Computed values

AM05 gives In3BN3P (P3m1) (-1% biaxial strain in the (11-20) plane) an energy relative to the unstrained cell of 2.617 meV/atom and a mean in-plane stress, positive in tension of -2.774 GPa. r2SCAN predicts that KNaBa2Br6 (R3) (+0.75% biaxial strain in the (0001) plane) has an energy relative to the unstrained cell of 0.296 meV/atom and a mean in-plane stress, positive in tension of 0.162 GPa. AM05 gives rhombohedral BaBi₂Al₂O₇ (R32, No. 155) (ε_biax = -1.5% in the (0001) plane) an energy relative to the unstrained cell of 3.117 meV/atom and a mean in-plane stress, positive in tension of -1.879 GPa. SevenNet-l3i5 (machine-learned potential) predicts that orthorhombic TaNbAsP (Pmm2, No. 25) (ε_biax = -1% in the (001) plane) has an energy relative to the unstrained cell of 3.267 meV/atom and a mean in-plane stress, positive in tension of -3.070 GPa. N12 gives orthorhombic Ti₃TaNb₂W₃Al₃ (Imm2, No. 44) (ε_biax = +2% in the (001) plane) an energy relative to the unstrained cell of 8.453 meV/atom and a mean in-plane stress, positive in tension of 4.801 GPa. PET-OMAD-S (machine-learned potential) predicts that orthorhombic Ba₂GeSe₄ (Ama2, No. 40) (ε_biax = -2.4% in the (001) plane) has an energy relative to the unstrained cell of 4.252 meV/atom and a mean in-plane stress, positive in tension of -0.931 GPa. PET-OMat-S (machine-learned potential) gives Ni3In (P63/mmc) (+4.5% biaxial strain in the (11-20) plane, other dimensions held) an energy relative to the unstrained cell of 51.12 meV/atom and a mean in-plane stress, positive in tension of 12.33 GPa. r2SCAN predicts that chalcopyrite silver aluminium telluride (ε_biax = +1.6% in the (110) plane) has an energy relative to the unstrained cell of 3.761 meV/atom and a mean in-plane stress, positive in tension of 1.219 GPa. PET-OMAD-S (machine-learned potential) predicts that tetragonal MgHgGe₂As₄ (I-4, No. 82) (+2.4% axial strain in the [001] direction) has an energy relative to the unstrained cell of 1.761 meV/atom and a uniaxial stress, positive in tension of 0.972 GPa. EAM (force field) gives cubic TaPtAl (F-43m, No. 216) (-2.4% axial strain in the [110] direction) an energy relative to the unstrained cell of -12.46 meV/atom and a uniaxial stress, positive in tension of 2.938 GPa. SCAN+rVV10 gives moganite (silicon dioxide) (C2/c, No. 15) (ε_biax = +0.5% in the (010) plane) an energy relative to the unstrained cell of 0.057 meV/atom and a mean in-plane stress, positive in tension of 0.452 GPa. PBEsol predicts that tetragonal Fr₂AsCl₅ (I4mm, No. 107) (ε_biax = -0.75% in the (001) plane) has an energy relative to the unstrained cell of 0.154 meV/atom and a mean in-plane stress, positive in tension of -0.106 GPa. PET-OMat-S (machine-learned potential) predicts that Ga4Se3S5 (P1) (-1.2% biaxial strain in the (001) plane) has an energy relative to the unstrained cell of 1.354 meV/atom and a mean in-plane stress, positive in tension of -0.143 GPa. PET-OMat-S+D3(BJ) (machine-learned potential) predicts that NaH2N (P-421m) (-1.5% biaxial strain in the (001) plane, other dimensions held) has an energy relative to the unstrained cell of 1.054 meV/atom and a mean in-plane stress, positive in tension of -1.230 GPa. optPBE-vdW gives trigonal SrMg₂H₆ (P-31m, No. 162) (ε_biax = -2.25% in the (11-20) plane) an energy relative to the unstrained cell of 3.210 meV/atom and a mean in-plane stress, positive in tension of -1.630 GPa. Stillinger-Weber (force field) predicts that monoclinic HgZnSeS (Cc, No. 9) (uniaxial [010] strain of +2.4%, laterally clamped) has an energy relative to the unstrained cell of 4.729 meV/atom and a uniaxial stress, positive in tension of 2.598 GPa. SCAN+rVV10 predicts that rhombohedral ScGaN₂ (R-3m, No. 166) (uniaxial [11-20] strain of +2.4%, laterally clamped) has an energy relative to the unstrained cell of 7.244 meV/atom and a uniaxial stress, positive in tension of 9.395 GPa. PET-OMAD-S (machine-learned potential) predicts that rhombohedral GaAlP₂ (R3m, No. 160) (ε_biax = -0.75% in the (0001) plane) has an energy relative to the unstrained cell of 1.268 meV/atom and a mean in-plane stress, positive in tension of -1.347 GPa. PBEsol predicts that rhombohedral Sn₄SSeTe₂ (R3m, No. 160) (ε_biax = +2.4% in the (11-20) plane) (remark: doubtful: the cells may differ in a second way, such as a distortion that only some of them made, so their differences needn't come from the stated change) has an energy relative to the unstrained cell of 7.127 meV/atom. PET-OMAD-S (machine-learned potential) gives orthorhombic CaS₃ (calcium trisulfide) (Aea2, No. 41) (ε_biax = -2.25% in the (001) plane) an energy relative to the unstrained cell of 4.797 meV/atom and a mean in-plane stress, positive in tension of -1.598 GPa. r2SCAN gives zinc-blende beryllium selenide (ε_biax = +3% in the (001) plane) an energy relative to the unstrained cell of 13.00 meV/atom and a mean in-plane stress, positive in tension of 3.915 GPa. PET-OMat-S (machine-learned potential) gives Hf3SnO8 (I-42m) (+3.6% biaxial strain in the (001) plane, other dimensions held) an energy relative to the unstrained cell of 46.68 meV/atom and a mean in-plane stress, positive in tension of 16.87 GPa. PET-MAD-S 1.6+D3(BJ) (machine-learned potential) gives Hg3ZnTe4 (Pm) (-1.2% uniaxial strain along [100]) an energy relative to the unstrained cell of 0.947 meV/atom and a uniaxial stress, positive in tension of -0.767 GPa. rigid-ion Morse (force field) predicts that monoclinic ZrTiO₄ (zirconium titanate) (C2, No. 5) (ε_biax = -1.5% in the (001) plane) (remark: doubtful) has an energy relative to the unstrained cell of 7.642 meV/atom and a mean in-plane stress, positive in tension of -6.329 GPa.